Simulation summary

Cs2BaPb2S4 in C2/m was studied in r2SCAN+rVV10, where its electrons per atom (filled shells, Cs 5p) equals 6.0, its band centre from the valence band top (filled shells, Cs 5p) equals -8.41 eV, its electrons per atom (filled shells, Ba 5p) equals 6.0, its band centre from the valence band top (filled shells, Ba 5p) equals -12.04 eV, its electrons per atom (filled shells, Pb 6s) equals 1.8 and its band centre from the valence band top (filled shells, Pb 6s) equals -7.25 eV.
Al<sub>5</sub>Ge in #65 was studied in r2SCAN meta-GGA, where its electrons per atom (filled shells, Al 3p) equals 2.0, its band centre from the Fermi level (filled shells, Al 3p) equals -4.73 eV, its electrons per atom (filled shells, Ge 4s) equals 1.5, its band centre from the Fermi level (filled shells, Ge 4s) equals -7.74 eV, its electrons per atom (filled shells, Ge 4p) equals 2.7 and its band centre from the Fermi level (filled shells, Ge 4p) equals -4.30 eV.
Ca<sub>3</sub>Ag<sub>2</sub>Ge<sub>2</sub> in #57 was studied in r2SCAN meta-GGA, where its electrons per atom (filled shells, Ag 4d) equals 9.8, its band centre from the Fermi level (filled shells, Ag 4d) equals -5.29 eV, its electrons per atom (filled shells, Ge 4s) equals 1.7, its band centre from the Fermi level (filled shells, Ge 4s) equals -8.37 eV, its electrons per atom (filled shells, Ge 4p) equals 4.1 and its band centre from the Fermi level (filled shells, Ge 4p) equals -1.98 eV.
Within r2SCAN+rVV10, Na<sub>6</sub>TlSb<sub>4</sub> in #15 is found to have an electrons per atom (filled shells, Tl 6s) of 1.5, a band centre from the Fermi level (filled shells, Tl 6s) of -6.72 eV, an electrons per atom (filled shells, Tl 6p) of 1.9, an electrons per atom (filled shells, Sb 5s) of 1.7, a band centre from the Fermi level (filled shells, Sb 5s) of -9.00 eV and an electrons per atom (filled shells, Sb 5p) of 4.0.
K<sub>2</sub>ThTe<sub>3</sub>O<sub>12</sub> in #62 was studied in r2SCAN meta-GGA, where its electrons per atom (filled shells, Te 5s) equals 0.7, its band centre from the valence band top (filled shells, Te 5s) equals -9.36 eV, its electrons per atom (filled shells, Te 5p) equals 1.3, its band centre from the valence band top (filled shells, Te 5p) equals -5.39 eV, its electrons per atom (filled shells, O 2p) equals 5.0 and its band centre from the valence band top (filled shells, O 2p) equals -2.06 eV.
Within r2SCAN+rVV10, C<sub>24</sub>H<sub>22</sub>O<sub>12</sub>P<sub>4</sub>Rb<sub>2</sub> in #2 is found to have an electrons per atom (filled shells, Rb 4p) of 6.0, a band centre from the valence band top (filled shells, Rb 4p) of -8.93 eV, an electrons per atom (filled shells, H 1s) of 0.6, a band centre from the valence band top (filled shells, H 1s) of -6.03 eV, an electrons per atom (filled shells, C 2p) of 2.9 and a band centre from the valence band top (filled shells, C 2p) of -4.39 eV.
Within r2SCAN meta-GGA, orthorhombic ReO<sub>2</sub> is found to have an electrons per atom (filled shells, Re 5d) of 4.7, a band centre from the valence band top (filled shells, Re 5d) of -4.58 eV, an electrons per atom (filled shells, O 2p) of 4.9 and a band centre from the valence band top (filled shells, O 2p) of -5.89 eV.
Within r2SCAN meta-GGA, La<sub>2</sub>Ni<sub>2</sub>Cu<sub>3</sub> in #12 is found to have an electrons per atom (filled shells, La 5d) of 2.5, a band centre from the Fermi level (filled shells, La 5d) of -2.41 eV, an electrons per atom (filled shells, La 4f) of 0.2, a band centre from the Fermi level (filled shells, La 4f) of -1.94 eV, an electrons per atom (filled shells, Ni 3d) of 8.9 and a band centre from the Fermi level (filled shells, Ni 3d) of -1.83 eV.